1. AlN(0001), with NH2 on three in four of the top Al atoms and NH3 on the rest, carrying the product of Mo(cht)(CO)3 → Mo(cht)(CO)2* + CO, reaction Mo(cht)(CO)2* + H2 → Mo(cht)(CO)(H2)* + CO, 1.00 nm² cell: r2SCAN+rVV10 (remark: the polar slab has an unscreened field) final-state (FS) bond length of the new Mo–H bond 1.82 Å
2. Cu2O(100) with 5.6 bridging OH per nm² (a model of copper's native oxide), carrying the product of O-H* + MoF6 → O-MoF5* + HF, reaction MoF5* + H2 → MoHF4* + HF, 1.43 nm² cell: r2SCAN+rVV10 (remark: other bonds change too; the precursor's own reaction is doubtful) final-state (FS) bond length of the new Mo–H bond 1.70 Å
3. hydroxylated monoclinic ZrO2(-111), with 4.5 bridging OH per nm², carrying the product of O-H* + MoO2(acac)2 → O-MoO2(acac)* + Hacac, reaction MoO2(acac)* + H2 → MoHO2* + Hacac, in-plane cell area 1.33 nm²: r2SCAN+rVV10 final-state (FS) bond length of the new Mo–H bond 1.73 Å
4. Si(100)-(2×1), with one H on each dimer atom, carrying the product of MoOCl4 → MoOCl3* + Cl* (opening one of the surface's Si-Si bonds), reaction MoCl3(μ-O)* + H2 → MoHCl2(μ-O)* + HCl, 1.18 nm² cell: r2SCAN+rVV10 (remark: the precursor's own reaction is doubtful) final-state (FS) bond length of the new Mo–H bond 1.67 Å
5. amorphous WO3 with 4.1 OH per nm² (a model of tungsten's native oxide), carrying the product of MoO2(acac)2 → MoO2(acac)* + acac*, reaction MoO2(acac)* + H2 → MoHO2* + Hacac, in-plane cell area 1.46 nm²: r2SCAN+rVV10 (remark: a structure isn't fully relaxed; one patch of a glass that a learned potential made; the precursor's own reaction is doubtful) final-state (FS) bond length of the new Mo–H bond 1.70 Å